Computed values

At the r2SCAN level, L12 ZrIr3 in Pm-3m (+3% biaxial strain in the (001) plane) shows a ρab (phonon-limited, 300 K) of 13.22 μΩ·cm, a c-axis electron-phonon resistivity at 300 K of 12.11 μΩ·cm, an electron-phonon coupling constant λ of 0.414 and an electronic mean free path at T = 300 K of 8.540 nm.